crystal	symmetry	case	functional	result
IrSi	P21/c	-2.4% biaxial strain in the (001) plane	r²SCAN+SOC	N(E) within ~0.2 eV of EF 0.119 states/eV per atom
Pd4In3Sn2	C2/m	-	vdW-DF-cx	N(E) within ~0.2 eV of EF 0.372 states/eV per atom
Au1 In1 Ni2 Sn4	P-3m1, No. 164	+1% biaxial strain in the (11-20) plane, other dimensions held	PBEsol	N(E) within ~0.2 eV of EF 0.425 states/eV per atom; energy relative to the unstrained structure 2.548 meV atom⁻¹; half-trace of the in-plane stress tensor (compression negative) 1.914 GPa
Ni1 Sc3 Zn2	P-3m1, No. 164	at 3 GPa	PBEsol	N(E) within ~0.2 eV of EF 0.682 states/eV per atom
Hf1 Se4 Ta1	P-3m1, No. 164	+1.5% biaxial strain in the (0001) plane	rev-vdW-DF2	N(E) within ~0.2 eV of EF 0.430 states/eV per atom; energy relative to the unstrained structure 4.375 meV atom⁻¹; half-trace of the in-plane stress tensor (compression negative) 2.058 GPa
Ca2PdIr3Ge2P2	C2	-	LDA	N(E) within ~0.2 eV of EF 0.468 states/eV per atom
TiCr2S6	C2/m	-	optB86b-vdW	N(E) within ~0.2 eV of EF 0.478 states/eV per atom; spin polarization P close to the Fermi level 66.96 %; highest spin moment of any atom 2.349 Bohr magnetons
β-ZrSi	Cmcm	-	WC	N(E) within ~0.2 eV of EF 0.278 states/eV per atom; mean magnitude of the group velocity on the Fermi surface 4.794 10⁵ m/s
Hf2 In1 V1	P4/mmm, No. 123	-0.5% biaxial strain in the (001) plane	LDA	N(E) within ~0.2 eV of EF 1.073 states/eV per atom; mean magnitude of the group velocity on the Fermi surface 2.837 10⁵ m/s
Al6 Cu3 Pt1	P3m1, No. 156	+2.4% biaxial strain in the (0001) plane	r2SCAN	N(E) within ~0.2 eV of EF 0.256 states/eV per atom; energy relative to the unstrained structure 13.94 meV atom⁻¹; half-trace of the in-plane stress tensor (compression negative) 5.872 GPa
ordered Mo0.5W0.5Ge2	Cmmm, No. 65	at 12 GPa	PBEsol	N(E) within ~0.2 eV of EF 0.224 states/eV per atom
Co1 Ge1 Ni3 Si3	R3, No. 146	-1.5% biaxial strain in the (0001) plane	r2SCAN	N(E) within ~0.2 eV of EF 0.318 states/eV per atom; energy relative to the unstrained structure 5.218 meV atom⁻¹; half-trace of the in-plane stress tensor (compression negative) -5.033 GPa